Within LDA, IrSn₂ (Fm3̄m) is found to have a density of states within about 0.4 eV of the Fermi level of 0.457 states/eV per atom.

Within r²SCAN, B₃C₅Ce₃U (Pmm2) is found to have a density of 8.118 g/cm³, a mean distance to the nearest neighbour of 1.821 Å, a lattice constant a of 3.348 Å, a lattice constant b of 3.769 Å, a lattice constant c of 12.17 Å and a mean distance from U to its 11 nearest neighbours of 2.657 Å.

Within HSE06, Mg2GeO4 (Pbam) is found to have a lattice constant a of 5.060 Å, a lattice constant b of 9.234 Å, a lattice constant c of 2.897 Å, a density of 4.545 g/cm³, a mean distance to the nearest neighbour of 1.930 Å and a shortest distance between two atoms of 1.878 Å. When Mg2GeO4 (olivine, Pnma) is measured, the density is 4.029 g/cm³ (single crystal, 298 K).

Within HSE06, BaIn₂O₄ (P2₁/m) is found to have an energy of formation of -2.01 eV per atom.

Ga₂Mo₂Ti(100) surface (P4/mbm) (slab thickness = 13.3 Å) was studied in r²SCAN, where its work function equals 4.28 eV.

Within BEEF-vdW, CaAg2TeSe4 (Imma) is found to have a density of states within about 0.4 eV of the Fermi level of 0.402 states/eV per atom.

A neutral Cr-on-P antisite (6-fold site) in MgCr6P4 (P-6m2) (33-atom cell) was studied in LDA, where its density of states within about 0.4 eV of the Fermi level equals 1.086 states/eV per atom, its spin polarisation near the Fermi level equals -0.65 % and its largest spin moment on one atom equals 0.242 μB.

Within r²SCAN, a slab model of the (110) surface of Pd₅Pt₄Zn₄ (ca. 14 Å thick, in the ordered crystal's own setting, outermost Pt sites occupied by Ni) (remark: doubtful) is found to have a work function of 4.49 eV.

Within r2SCAN+rVV10, indium replacing tantalum (In_Ta) in 1T-S₂Ta (1 out of 9) is found to have a density of states within about 0.4 eV of the Fermi level of 0.428 states/eV per atom.

Within r2SCAN+SOC, B substituting for N in Ti3InN (Cmmm) (1 in 6) is found to have a density of states within about 0.4 eV of the Fermi level of 0.637 states/eV per atom.

Rb4SbAsSn2H2 (Pm) was studied in r²SCAN, where its volume equals 33.6 Å³ per atom.

InGa3PAs3 (R3m) was studied in GGA-PBEsol, where its volume equals 23.3 Å³ per atom.